Simulation summary

rhombohedral lanthanum aluminum oxide, Va_Al–H_i center, charge -2, atom: Al with 6 O at 1.81 to 1.93 Å, 3.8 Å from the defect
functional: PBEsol ΔSCF on r2SCAN geometries
remark: such values missed their lab check, which had only other elements
Al 2p binding energy shift with respect to the pristine bulk: -0.49 eV

amorphous Al2O3 on (-201) β-Ga2O3, Al atom (bonded to 4 O at 1.85 to 1.93 Å; 1.7 Å from the defect's centre; 4.1 Å into the amorphous Al2O3 from the interface) at an O vacancy (charge 0; 4.4 Å into the amorphous Al2O3 from the interface) in a stack
functional: r2SCAN ΔSCF on HSE06 geometries
remark: atoms' shifts narrowly missed their lab check; one small model of the interface; the glass has partly ordered; the frozen core made Al's shifts 12% off in test molecules
EB − ⟨EB⟩ for Al 2p (average taken inside the amorphous Al2O3 without the defect): -1.01 eV

α-aluminium oxide, Y_Al–Va_O center, charge +2, atom: Al with 5 O at 1.76 to 1.93 Å, 2.2 Å from the defect
functional: PBEsol ΔSCF on r2SCAN geometries
remark: such values missed their lab check, which had only other elements
Al 2p binding energy shift with respect to the pristine bulk: 0.84 eV

Al2O3 on Si(001), Al atom (bonded to 3 O at 1.79 to 1.81 Å and 1 Al at 2.46 Å; 1.6 Å from the defect's centre; 6.9 Å into the amorphous Al2O3 from the other interface) at an O vacancy (charge 0; 6.7 Å into the amorphous Al2O3 from the interface) in a stack
functional: PBEsol ΔSCF on HSE06 geometries
remark: atoms' shifts narrowly missed their lab check; one small model of the interface; includes a wider rearrangement of the stack; the frozen core made Al's shifts 12% off in test molecules
EB − ⟨EB⟩ for Al 2p (average taken inside the amorphous Al2O3 without the defect): -1.16 eV
initial-state component of the Al 2p binding-energy shift, referenced to the average peak position inside the pristine a-Al2O3: -0.70 eV
screening contribution to the Al 2p binding-energy shift with respect to the average inside the a-Al2O3 without the defect: -0.46 eV

amorphous Al2O3 on an amorphous SiO2 substrate, Al atom (bonded to 1 H at 1.63 Å and 3 O at 1.71 to 1.74 Å; bonded to the added H; 2.3 Å into the amorphous Al2O3 from the interface) at an O vacancy with added 2 H (charge 0; 2.2 Å into the amorphous Al2O3 from the interface) in a stack
functional: PBEsol ΔSCF on HSE06 geometries
remark: atoms' shifts narrowly missed their lab check; one small model of the interface; the frozen core made Al's shifts 12% off in test molecules
change in the same atom's Al 2p binding energy on introducing the defect: 0.10 eV
contribution of initial-state effects to the aluminum 2p XPS shift compared with the same atom without the defect: 0.31 eV
final-state relaxation contribution to the Al 2p BE shift vs. the same atom with no defect: -0.21 eV

2H-aluminium nitride, Al_N, charge +4, atom: Al with 4 N at 2.05 to 2.14 Å and 5 Al at 2.45 to 2.49 Å, part of the defect
functional: PBEsol ΔSCF on r2SCAN geometries
remark: such values missed their lab check, which had only other elements; metastable, as the same atoms form a lower defect
Al 2p binding energy shift with respect to the pristine bulk: 3.06 eV

Al2O3/As-terminated In0.5Ga0.5As(001), Al atom (bonded to 5 O at 1.78 to 1.98 Å; bonded to the added O; 1.6 Å into the amorphous Al2O3 from the interface) at an As dangling bond (backed by one Al, one Ga and one In) with added OH (charge 0; 0.6 Å into the In0.5Ga0.5As from the interface) in a stack
functional: r2SCAN ΔSCF on HSE06 geometries
remark: atoms' shifts narrowly missed their lab check; one small model of the interface; the alloy is an ordered stand-in; the frozen core made Al's shifts 12% off in test molecules
change in the same atom's Al 2p binding energy on introducing the defect: 0.39 eV

hexagonal lanthanum(III) oxide, Al_La–Ge_La center, charge -1, atom: Al with 4 O at 1.77 to 1.83 Å, part of the defect
functional: HSE06 ΔSCF on r2SCAN geometries
remark: such values missed their lab check, which had only other elements
Al 2p XPS chemical shift vs. Al on the La site (q = 0): -0.18 eV

monoclinic HfO2(001) between Ti3AlC(001) electrodes, Al atom (bonded to 8 Ti at 2.65 to 2.81 Å and 1 Y at 3.41 Å; bonded to the added Y; 0.3 Å into the electrode from the electrode's outer plane) at Y on Hf's site (2.9 Å into the monoclinic HfO2(001) from the electrode's outer plane) in a stack
functional: PBEsol ΔSCF on r2SCAN geometries
remark: atoms' shifts narrowly missed their lab check; one small model of the interface; the stack's own moments are left out; the frozen core made Al's shifts 12% off in test molecules
change in the same atom's Al 2p binding energy on introducing the defect: -0.07 eV
contribution of initial-state effects to the aluminum 2p XPS shift compared with the same atom without the defect: -0.06 eV
final-state relaxation contribution to the Al 2p BE shift vs. the same atom with no defect: -0.01 eV

4H-SiC(0001) with an overlayer of Al2O3, Al atom (bonded to 3 O at 1.81 to 1.90 Å, 1 C at 2.01 Å and 1 F at 2.15 Å; bonded to the added F; 1.0 Å into the amorphous Al2O3 from the interface at the C face (000-1) of 4H-SiC) at a C dangling bond (backed by three Si) with added F (charge 0; 0.4 Å into the 4H-SiC from the interface at the C face (000-1) of 4H-SiC) in a stack
functional: HSE06 ΔSCF
remark: atoms' shifts narrowly missed their lab check; one small model of the interface; includes a wider rearrangement of the stack; the frozen core made Al's shifts 12% off in test molecules
change in the same atom's Al 2p binding energy on introducing the defect: 0.31 eV

hexagonal boron nitride, Al_B–B_N center, at the measured lattice, charge -2, atom: Al with 2 N at 1.77 Å and 1 B at 1.88 Å, part of the defect
functional: HSE06 ΔSCF on r2SCAN geometries
remark: such values missed their lab check, which had only other elements
Al 2p XPS chemical shift vs. Al on the B site (q = 0): -2.54 eV

amorphous HfO2 on an amorphous Al2O3 substrate, Al atom (bonded to 4 O at 1.72 to 1.93 Å; 2.7 Å from the defect's centre; 5.1 Å into the amorphous Al2O3 from the other interface) at an O vacancy (charge +2; 4.2 Å into the amorphous Al2O3 from the interface) in a stack
functional: r2SCAN ΔSCF on HSE06 geometries
remark: atoms' shifts narrowly missed their lab check; one small model of the interface; includes a wider rearrangement of the stack; the frozen core made Al's shifts 12% off in test molecules
change in the same atom's Al 2p binding energy on introducing the defect: 0.99 eV

SiO2 on the polar faces of Al0.25Ga0.75N, Al atom (bonded to 1 O at 1.81 Å and 3 N at 1.90 to 1.93 Å; bonded to the added O; 1.3 Å into the Al0.25Ga0.75N from the interface at the N face (000-1) of Al0.25Ga0.75N) at an N dangling bond (backed by two Al and one Ga) with O in place of the N (charge 0; 1.0 Å into the Al0.25Ga0.75N from the interface at the N face (000-1) of Al0.25Ga0.75N) in a stack
functional: r2SCAN ΔSCF on HSE06 geometries
remark: atoms' shifts narrowly missed their lab check; one small model of the interface; the frozen core made Al's shifts 12% off in test molecules
change in the same atom's Al 2p binding energy on introducing the defect: 0.32 eV